Calculated properties

Calculations on TaNbAs2 in Imm2 (+2.4% biaxial strain in the (001) plane) with vdW-DF2 yield a theoretical energy band gap of 0.00 eV.